Ga3AlN2P2 (Cmm2, no. 35) / DFT (PBEsol) / length of lattice vector a 7.012 Å / b 7.037 Å / lattice constant c 4.936 Å / D_calc 4.447 g/cc / avg. NN distance rNN 2.070 Å / shortest N–neighbor distance in the first coordination shell 1.953 Å
PtTe2 (P-3m1) / DFT-LDA / N(EF) 0.445 states/eV per atom
HfZrTi2N4 (R3m, no. 160), biaxially strained by +1% in the (0001) plane / DFT (PBE) / V/N 10.9 Å3/atom
Sr2HfZrO6 (C2/m, no. 12) / DFT (PBEsol) / V/N 13.6 Å3/atom
Cu6SeS5 (Cm, no. 8), biaxially strained by -0.8% in the (010) plane / PET-OMat-S (machine-learned potential) / elastic strain energy 0.843 meV per atom / average in-plane stress (tensile positive) -0.961 GPa
MnCoCr4O8 (F-43m, no. 216) / PBE+U / length of lattice vector a 8.530 Å
InAl7N8 (P3m1, no. 156) / HSE06@PBE / computed Eg 2.60 eV
Zr2HF (P-4m2) / MACE-MPA-0 (machine-learned potential) (remark: doubtful: it relaxed to a cell whose proportions differ from the given one's by over 8%) / frequency of the lowest Γ-point optical mode (negative values denote imaginary frequencies) 115.2 cm^-1
In2AlGaAs4 (Pm), +0.75% biaxial strain in the (010) plane / DFT (PBE) / V/N 26.7 Å3/atom
Ni7Ru (Fm-3m, no. 225) / DFT (PBEsol) / bulk elastic modulus 236 GPa
Ho3Ni2B3C3 (P63/m, no. 176) / DFT (PBE) / formation energy -0.36 eV atom⁻¹
FePtPdNi (Pmmm, no. 47), under biaxial strain of -3.6% in the (010) plane, other dimensions fixed / WC / magnetic moment per atom 1.15 μ_B/atom